Relaxed structures from a DFT study of Zn on Al's site near the interface of amorphous Al2O3 on amorphous InGa3Zn2O8

They can include metastable forms and reference structures, such as a clean host or a free molecule. Learned potentials proposed many of the starting structures, and made any amorphous part.

A periodic cell (Al103Ga60In20O316Zn41, net moment 1 μB), relaxed in HSE06:
540
Lattice="11 11 0 -11 11 0 0 0 25.3497" pbc="T T T"
Ga -2.636 3.92 0.217
O -3.142 9.363 0.212
O 7.865 9.361 0.228
Ga -2.628 14.931 0.214
O 0.273 9.899 0.264
O 0.279 20.897 0.274
In 2.53 3.893 0.389
In 2.53 14.9 0.394
O -5.392 7.192 0.7
O 5.627 7.186 0.733
Zn -3.483 11.302 0.684
Zn 7.533 11.307 0.697
Zn -7.406 11.683 0.664
Zn 3.59 11.693 0.674
Ga -1.425 9.086 0.913
Ga -5.458 16.239 0.939
Ga 5.541 16.242 0.943
Ga -1.418 20.084 0.926
Ga 3.411 7.321 0.99
Ga 3.44 18.332 0.982
O -2.071 5.478 1.146
O 3.683 5.459 1.114
O -2.059 16.487 1.144
O 3.684 16.464 1.123
In -0.044 6.184 1.226
O 1.492 7.71 1.177
O -5.22 14.183 1.188
O 5.786 14.191 1.196
In -0.03 17.19 1.24
O 1.513 18.714 1.181
O -2.02 2.848 1.598
Zn -0.071 2.879 1.65
O -2.017 13.856 1.592
O 0.341 0.992 1.73
O -7.722 10.131 1.746
O 3.27 10.137 1.748
O 0.337 11.994 1.723
O -8.036 13.305 1.663
O 2.964 13.317 1.674
Zn -0.067 13.884 1.651
Zn -9.563 9.692 1.886
Zn 1.43 9.697 1.875
O -2.032 10.541 2.131
O 8.973 10.539 2.142
O -4.727 11.354 2.187
O 6.278 11.359 2.189
O 0.721 4.487 2.338
O -1.142 7.796 2.311
O -1.133 18.798 2.33
O 0.723 15.489 2.353
Ga -4.959 13.099 2.604
Ga 6.037 13.102 2.612
O -7.074 7.824 2.749
O 3.908 7.819 2.743
O -5.018 5.521 2.781
Zn -2.709 6.419 2.762
O -5.02 16.508 2.78
Zn -2.708 17.418 2.763
O -3.764 8.008 3.097
O 7.234 8.002 3.112
Ga -0.723 11.39 3.115
Ga 10.283 11.388 3.123
Zn -2.325 3.677 3.267
Ga -5.395 7.295 3.319
Ga 5.594 7.29 3.286
Zn -2.319 14.679 3.266
Ga -8.185 13.021 3.444
Ga -7.158 9.893 3.457
Ga 3.83 9.9 3.459
In -3.722 10.012 3.465
In 7.272 10.008 3.467
Ga 2.814 13.034 3.456
O 0.359 9.844 3.574
O 0.365 20.843 3.588
O -6.356 13.543 3.842
O 0.932 6.74 3.894
Ga -0.308 8.089 3.943
O -3.727 13.452 3.93
O 7.269 13.453 3.94
O 4.645 13.55 3.855
Zn -6.249 15.576 3.882
Zn 4.759 15.585 3.892
O 0.94 17.743 3.905
Ga -0.302 19.089 3.964
Ga 1.245 4.831 4.068
O -8.146 11.366 4.14
O 2.846 11.377 4.142
Ga 1.251 15.834 4.084
O -1.005 1.826 4.281
O -2.314 5.242 4.296
Zn 2.786 7.15 4.3
O -0.999 12.836 4.271
O -2.311 16.243 4.298
Zn 2.797 18.148 4.287
O -5.59 9.77 4.391
O 5.401 9.777 4.386
O 1.75 2.962 4.559
O 1.75 13.97 4.579
O 3.088 5.215 4.651
O 3.095 16.221 4.662
O -2.398 10.682 4.947
O -8.054 8.927 5.011
O 2.932 8.94 5.002
O 8.595 10.674 4.953
O -5.874 7.229 5.144
O 5.102 7.233 5.118
Zn -9.416 10.342 5.116
Zn 1.567 10.356 5.107
Ga -2.699 12.525 5.198
Ga 8.294 12.518 5.204
Ga -5.528 13.462 5.543
O -1.028 8.019 5.597
Ga 5.474 13.47 5.557
O -5.106 15.264 5.602
O 5.895 15.276 5.609
O -0.979 19.03 5.64
O 0.506 4.693 5.808
O 0.518 15.706 5.828
Zn -0.312 2.906 5.853
Zn -0.294 13.905 5.854
Ga -6.402 8.858 5.961
Ga 4.585 8.859 5.95
O -4.363 12.175 6.115
O 6.634 12.178 6.129
In -3.204 4.982 6.192
In -3.201 15.984 6.193
Zn 4.794 5.863 6.372
Zn 4.795 16.866 6.406
O -2.258 2.86 6.488
In 2.424 3.854 6.494
Zn -0.285 6.347 6.536
O -2.246 13.857 6.487
In 2.43 14.866 6.522
Zn -0.26 17.343 6.587
In -1.896 9.58 6.692
In 9.102 9.582 6.701
O 0.52 10.306 6.673
O -6.965 13.441 6.716
O 4.049 13.466 6.74
O 0.568 21.295 6.703
O 4.521 10.449 6.977
O -6.479 10.453 6.985
O -3.923 9.187 7.224
O 7.083 9.187 7.232
O 0.944 2.463 7.434
O 1.324 7.095 7.353
Ga -4.705 10.827 7.36
Ga 6.285 10.824 7.371
O 0.954 13.471 7.447
O -1.825 5.722 7.456
O -1.828 16.735 7.46
O 1.296 18.074 7.516
O -4.699 17.023 7.611
O 3.614 5.091 7.699
O -4.705 6.023 7.655
Ga 0.835 8.758 7.75
O 3.613 16.104 7.73
O -6.798 8.059 7.771
O 4.195 8.057 7.756
Zn -9.508 11.596 7.775
Zn 1.46 11.579 7.788
Ga 0.837 19.768 7.805
O -2.14 11.258 8.097
O 8.856 11.27 8.079
O -0.903 8.806 8.441
Ga -6.562 12.915 8.421
Ga 4.436 12.938 8.45
In -2.963 13.216 8.465
In 8.019 13.21 8.463
O -0.908 19.885 8.5
Zn 2.829 6.705 8.604
In 6.162 7.829 8.748
Ga -7.152 9.794 8.659
Ga 3.838 9.798 8.65
O -4.881 12.164 8.691
O 6.11 12.162 8.706
Zn 2.868 17.711 8.705
In -4.846 7.841 8.767
O -8.972 9.547 8.919
O 2.004 9.584 8.851
O -7.862 11.753 8.895
O 3.145 11.758 8.882
Ga -5.565 15.833 8.887
Ga 5.429 15.849 8.937
O -3.902 3.985 9.049
O -3.891 14.993 9.024
Ga 0.343 2.728 9.198
Zn -2.252 5.108 9.211
Ga 0.363 13.769 9.209
Zn -2.232 16.129 9.22
O -1.376 3.204 9.518
O -1.365 14.227 9.522
O -5.552 9.706 9.635
O 5.449 9.692 9.619
O -6.523 14.305 9.61
O 0.247 0.873 9.704
O 0.245 11.905 9.703
O 4.48 14.319 9.653
O 1.583 3.948 9.812
Ga 9.59 10.925 9.777
Ga -1.411 10.961 9.802
O 1.599 14.995 9.825
O 4.875 6.304 9.904
Ga -1.537 7.914 9.9
Ga -1.533 18.926 9.934
O -6.167 6.311 9.964
O -3.264 7.366 9.983
O -3.249 18.328 9.975
O -1.041 6.219 10.391
O 1.908 6.96 10.425
Zn -9.079 11.071 10.384
Zn 1.938 11.142 10.38
O -0.975 17.246 10.381
Zn -4.72 11.245 10.556
Zn 6.27 11.223 10.568
O -2.793 12.019 10.574
O 8.206 11.984 10.568
O 2.083 17.951 10.642
Ga 3.069 3.349 10.781
Ga 3.07 14.39 10.823
O -1.214 9.481 10.967
O -1.213 20.48 11.009
In 0.682 5.405 11.113
In 0.723 16.443 11.172
O 2.927 9.827 11.306
O -8.043 9.826 11.373
O -8.554 12.784 11.55
O 2.444 12.806 11.528
In -1.876 2.56 11.662
Zn -3.129 6.309 11.734
Ga 4.518 6.363 11.69
Ga 2.133 8.264 11.728
In -1.84 13.587 11.666
Zn -3.115 17.297 11.746
Ga 4.454 17.375 11.775
Ga 2.201 19.294 11.93
O -0.02 3.496 11.978
O 3.592 4.671 11.963
O -0.008 14.563 11.99
O -5.663 12.019 12.081
O 5.312 11.965 12.097
O 3.557 15.689 12.05
O -2.775 4.436 12.157
O -2.761 15.438 12.169
O -4.903 6.89 12.421
O 6.114 6.848 12.452
Zn 3.687 11.06 12.59
Zn -7.312 11.167 12.554
O 3.443 7.426 12.709
Ga -1.131 9.092 12.823
O -0.666 12.119 12.829
Ga 1.111 12.593 12.83
O -0.688 1.102 12.867
Ga 1.094 1.586 12.852
O 0.629 8.308 12.929
Ga -1.134 20.095 12.861
O -7.484 7.482 12.988
O -2.489 7.842 12.958
O -2.467 18.818 12.969
O 0.64 19.339 13.029
O 0.57 5.636 13.222
O 0.606 16.67 13.294
Ga -4.752 12.817 13.421
Ga 6.173 12.845 13.421
Ga -4.243 8.234 13.542
O 1.969 11.111 13.532
Ga 6.79 8.189 13.588
O -9.003 11.118 13.56
O -2.921 13.082 13.635
O 8.023 13.094 13.617
Zn -6.769 15.145 13.639
Al 0.037 4.05 13.677
O -4.934 14.63 13.7
O 5.994 14.657 13.67
Al 0.083 15.068 13.709
Al -3.184 4.078 13.835
O -4.398 10.031 13.796
O 6.581 9.983 13.805
Zn 4.122 15.149 13.783
Al -3.122 15.072 13.861
O 1.282 2.882 14.13
O 1.33 13.89 14.083
Al 0.728 7.044 14.213
Al 0.7 18.067 14.307
O -1.25 10.026 14.406
O 9.704 10.018 14.443
O -1.452 4.016 14.617
Zn 3.785 7.617 14.621
Ga -1.506 11.948 14.587
Ga 9.415 11.926 14.575
O -1.416 15.002 14.616
O -3.483 5.603 14.791
Al -7.242 7.512 14.837
O -3.435 16.575 14.834
O 4.23 16.722 15.026
O 4.272 5.543 15.08
O 5.857 7.53 15.127
O -5.193 7.62 15.102
O -7.592 9.323 15.096
O 3.439 9.479 15.09
O -5.416 12.342 15.135
O 5.538 12.351 15.132
O 2.094 6.72 15.207
Al -8.94 10.514 15.191
Al 2.032 10.533 15.173
O -0.637 7.284 15.282
Al -4.457 10.824 15.337
Al 6.492 10.818 15.326
O 2.11 17.795 15.271
O 3.495 3.537 15.403
O -0.654 18.301 15.376
O 3.333 14.445 15.518
Al -5.098 5.802 15.629
Al -2.191 6.493 15.716
Al -5.037 16.765 15.681
Al -2.216 17.512 15.812
O -0.492 1.902 15.916
Al 1.287 2.472 15.9
Al 2.544 5.157 15.901
Al -0.993 8.995 15.902
O -2.866 11.354 15.927
O 8.081 11.38 15.917
O -0.399 12.904 15.896
Al 1.498 13.538 15.862
Al 2.588 16.14 15.899
O 0.713 9.676 16.049
O -8.666 12.056 16.033
Al -1.038 20.013 15.968
O 0.698 20.711 16.048
O -2.674 8.214 16.095
O 2.336 11.999 16.07
O 0.896 15.292 16.128
O -2.72 19.233 16.132
O 0.926 4.265 16.171
Al -6.074 13.698 16.165
Al 4.829 13.697 16.181
Al -1.203 3.562 16.427
Al -1.079 14.571 16.412
O -5.206 9.799 16.531
O 5.79 9.797 16.534
O -5.064 15.111 16.528
O 5.857 15.137 16.476
Al -4.347 8.213 16.747
Al -6.877 9.375 16.741
Al 4.112 9.362 16.718
Al 6.574 8.192 16.798
O -1.966 5.188 16.927
O -2.877 2.876 16.972
O -6.902 7.666 17.003
O -2.787 13.86 16.968
O -1.905 16.174 16.965
O -4.256 6.379 17.183
O 4.267 7.702 17.177
O -4.183 17.352 17.214
Al -3.638 4.442 17.377
Al -3.552 15.403 17.408
Al -2.908 12.203 17.488
Al 8.042 12.208 17.49
O 2.743 5.335 17.634
O -8.064 10.251 17.578
O -6.596 12.981 17.648
O 2.724 16.327 17.636
O 2.966 10.206 17.65
O 4.411 12.955 17.682
O 1.599 2.532 17.838
Al 1.225 9.619 17.785
O 1.654 13.545 17.83
Al 1.192 20.647 17.777
Al 2.784 12.028 17.935
Al -8.223 12.069 17.922
O -0.684 9.106 18.136
O -0.723 20.125 18.111
O -0.646 3.458 18.225
Al 1.278 4.366 18.232
Al 3.026 7.006 18.186
O 1.53 7.948 18.223
O -0.575 14.468 18.241
Al 2.953 17.998 18.16
O 1.498 18.988 18.237
O -4.357 11.627 18.324
O 6.627 11.61 18.346
Al 1.282 15.351 18.257
O -4.053 8.539 18.473
O 6.947 8.532 18.507
O -1.514 11.816 18.496
O 9.442 11.817 18.502
Al -0.007 1.817 18.607
O 0.204 5.735 18.559
O -10.029 11.213 18.616
O 0.998 11.204 18.614
Al 0.046 12.81 18.574
O 0.237 16.751 18.594
Al -3.646 6.841 18.947
Al -0.13 7.436 18.949
Al -1.437 5.068 18.968
Al -1.405 16.065 18.978
Al -3.631 17.838 18.968
Al -0.139 18.446 18.966
O -3.402 4.8 19.092
O -1.902 6.87 19.095
O -3.36 15.771 19.123
O -1.888 17.87 19.106
Al -5.752 12.562 19.198
Al 5.237 12.553 19.229
Al -1.414 10.249 19.349
Al -4.518 10.063 19.397
Al 6.479 10.067 19.405
Al 9.549 10.246 19.358
O -6.193 9.37 19.614
O -7.483 11.945 19.645
O 4.841 9.362 19.703
O 3.514 11.927 19.684
O 3.566 6.815 19.832
O 3.561 17.827 19.785
O 1.957 4.266 20.04
O 1.975 15.267 20.048
O 6.067 6.434 20.105
O -4.942 6.457 20.102
O -4.936 13.911 20.131
O 6.061 13.927 20.131
O -2.921 10.1 20.212
O 8.061 10.074 20.248
O 0.548 1.891 20.301
O 0.579 12.89 20.288
Al -9.93 11.143 20.497
Al 1.09 11.145 20.497
Al -4.753 15.696 20.532
Al 6.233 15.714 20.529
Al -6.001 7.854 20.622
O 2.202 9.735 20.604
O -8.793 9.756 20.592
O -5.183 11.464 20.613
O 5.841 11.484 20.645
O -1.118 4.704 20.685
O 0.307 7.482 20.668
Al 5.016 7.83 20.667
Al -7.117 10.485 20.664
Al 3.871 10.463 20.696
O -1.1 15.711 20.7
O 0.299 18.503 20.683
Al 3.027 5.485 20.818
O -0.456 10.322 20.792
Al 3.034 16.501 20.801
O -0.47 21.312 20.787
Al 1.4 3.062 21.227
Al 1.418 14.059 21.229
O 4.459 4.591 21.388
O 4.46 15.607 21.383
Al 0.149 5.827 21.537
Al 1.837 8.138 21.537
Al -4.327 12.813 21.478
Al 6.671 12.847 21.48
Al 0.16 16.831 21.548
Al 1.834 19.157 21.534
O -4.654 8.642 21.559
O 6.361 8.559 21.653
O 1.904 6.243 21.942
O -7.305 8.229 21.88
O 3.691 8.218 21.909
Al -3.283 9.595 21.874
Al 7.705 9.566 21.91
O 1.917 17.264 21.928
O -3.724 4.883 22.032
O 8.344 13.349 21.985
O -2.656 13.358 21.97
O -3.722 15.884 22.042
Al -2.039 15.222 22.146
Al -2.036 4.227 22.15
O -8.234 13.446 22.237
O 2.783 13.448 22.245
O -9.902 11.378 22.291
O 1.113 11.381 22.294
O 0.515 3.997 22.395
O 0.548 15.006 22.401
O 4.016 10.94 22.492
O -6.989 10.951 22.47
Al -0.274 10.172 22.599
Al -6.78 14.374 22.646
Al -0.283 21.164 22.602
O -1.813 9.064 22.717
Al 4.223 14.392 22.651
O -1.805 20.051 22.732
O -1.124 6.043 22.762
O -3.795 11.117 22.833
O -5.289 13.444 22.837
O 5.717 13.467 22.846
O -1.107 17.035 22.785
O 7.207 11.085 22.879
O 0.901 8.81 23.037
Al -8.431 11.824 23.035
Al 2.58 11.83 23.045
O 0.91 19.817 23.041
Al -4.346 5.772 23.439
O -5.909 6.411 23.416
Al -4.346 16.777 23.445
O 5.085 6.401 23.455
Al -1.67 7.48 23.536
Al -6.707 7.925 23.478
Al 4.296 7.923 23.502
Al -5.527 10.819 23.502
Al 5.474 10.81 23.529
Al 8.523 12.349 23.464
Al -2.462 12.378 23.458
Al -1.665 18.471 23.556
O -1.672 3.789 23.942
O -0.967 11.486 23.87
O 10.028 11.475 23.878
O -1.667 14.767 23.934
O -3.342 7.117 24.021
O -3.334 18.109 24.045
Al 0.091 3.975 24.063
O -5.53 9.156 24.12
Al 0.097 14.983 24.061
O 5.46 9.154 24.167
O -6.892 14.472 24.405
O 4.109 14.49 24.411
O -8.032 8.03 24.638
O 2.959 8.027 24.648
O -8.842 11.562 24.691
O 2.159 11.57 24.699
O -4.308 4.59 24.825
Al 1.122 8.386 24.777
Al -5.231 13.591 24.758
Al 5.768 13.601 24.763
O -4.301 15.585 24.824
Al 1.132 19.389 24.782
O -5.814 11.858 24.898
O 5.179 11.873 24.905
O -3.414 12.913 24.86
O 7.588 12.919 24.866
O 0.97 5.154 25.012
O -0.667 7.706 24.984
Al -4.35 8.194 25.042
O 0.971 16.16 25.02
O -0.655 18.707 24.998
O 0.564 2.598 25.062
Al 6.656 8.19 25.064
O 0.569 13.607 25.064
Al 0.444 0.754 25.212
Al 0.444 11.761 25.209
